Simulation summary

V2CN in P63/mmc was studied in DFT-r2SCAN, where its mass density equals 6.01 g cm⁻³, its energy above the convex hull of competing phases equals 67 meV/atom, its cohesive energy equals 6.35 eV atom⁻¹ and its total DOS at the Fermi energy equals 0.46 per eV per atom.
Within r2SCAN+rVV10, Lu3Al5C6 in P31m is found to have a m_h* along the heaviest direction of 0.99 m_e, a vertical energy spacing from the valence band edge to the next band below of 0.09 eV, a minimum CB to CB+1 separation ΔE_min around the CBM of 0.90 eV, a minimum splitting between the top two valence bands near the VBM of 0.02 eV and a limited electron DOS mass of 1.45 m_e.
NaAuF2 in R-3m was studied in DFT-r2SCAN, where its atomic volume equals 14.9 Å³ per atom.
Within r2SCAN, from the Fermi surface, AgO in I41/acd is found to have an average Drude plasma frequency of 2.86 eV.
Within DFT-r2SCAN, Be4IBrF6 in No. 8 is found to have an E_f of -2.84 eV atom⁻¹.
InSbSe3 in No. 160 was studied in DFT-r2SCAN (remark: without LO-TO splitting), where its highest phonon wavenumber at q = 0 (without LO–TO splitting) equals 208 cm⁻¹.
KSrPt2P2 in No. 164 was studied in r2SCAN+rVV10, where its lowest of the three principal plasma energies equals 0.58 eV, its fraction of incident solar radiation absorbed by a flat surface equals 44 %, its negative of the ratio of the real to the imaginary part of the permittivity at 633 nm equals 1.47 and its optical reflectivity at a wavelength of 633 nm equals 61 %.
Within r2SCAN+rVV10, BaPbO2 in No. 12 is found to have a magnetic moment per atom of 0.00 μB/atom.
LuZn3N3 in P63/mmc was studied in DFT-HSE06, where its magnetic moment per atom equals 0.00 μB/atom.
Sr3GaN3 in No. 176 was studied in a calculation of effective masses (r2SCAN on HSE06's structure, without spin-orbit coupling), where its ⟨m_h*⟩ equals 1.94 m_e, its m*_DOS,e equals 0.25 m_e, its smallest principal value of the conduction-band effective mass tensor equals 0.20 m_e, its electron effective mass in the heaviest direction equals 0.43 m_e, its splitting between the lowest and next conduction bands at the conduction band minimum equals 1.48 eV and its hole density-of-states effective mass equals 5.41 m_e.
TiRh3H in No. 221 was studied in PBEsol with the coupling to phonons, where its linear specific heat coefficient equals 5.74 mJ/(mol K²).
Ga6S7 in No. 164 was studied in DD-RSH-CAM with spin-orbit coupling, where its calculated electronic band gap equals 2.00 eV.
TmPt2B in No. 180 was studied in DFT-r2SCAN, where its atomic volume equals 15.8 Å³ per atom.
Mg2TiB6 in No. 191 was studied in DFT-r2SCAN, where its ρ(300 K) equals 9.7 μΩ-cm.
AgTeSe in No. 164 was studied in DFT-PBEsol, where its mass density equals 7.60 g cm⁻³ and its total DOS at the Fermi energy equals 0.46 per eV per atom.
CeRu3Si2 in No. 191 was studied in DFT-r2SCAN, where its E_f equals -0.69 eV atom⁻¹.
WMoO6 in Pc was studied in derived from perturbation theory for the dielectric response (r2SCAN), where its greatest of the three principal refractive indices equals 2.55 and its maximum principal-axis Born charge Z* for Mo equals 9.46 e.
NaIOF2 in Cmcm was studied in DFT-r2SCAN, where its magnetic moment per atom equals 0.00 μB/atom.
Within DFT-r2SCAN, BaPbSc2O5 in No. 99 is found to have a mass density of 6.28 g cm⁻³, an energy above the convex hull of competing phases of 130 meV/atom and a cohesive energy of 5.97 eV atom⁻¹.
Within DFT-r2SCAN, KNbS3 in No. 36 (gap: HSE06, wavelength: 589, thickness: 500) is found to have a calculated E_P at the smallest direct gap of 0.04 eV.
Within DFT-HSE06, aluminum oxychloride in No. 29 is found to have a calculated electronic band gap of 5.62 eV.
K3NbS4 in No. 217 was studied in DFT-HSE06, where its calculated electronic band gap equals 3.17 eV.
Within DFT-r2SCAN, antiperovskite Ni3InN is found to have a ρ_ph(300 K) along the best-conducting direction (r2SCAN) of 25.37 μΩ-cm.
Within r2SCAN+D4, ScTeBr in P21/m is found to have a m*_DOS,e of 1.73 m_e, a minimum CB to CB+1 separation ΔE_min around the CBM of 0.00 eV, a smallest principal value of the conduction-band effective mass tensor of 0.51 m_e, an electron effective mass in the heaviest direction of 2.10 m_e, a splitting between the lowest and next conduction bands at the conduction band minimum of 0.01 eV and a hole density-of-states effective mass of 1.15 m_e.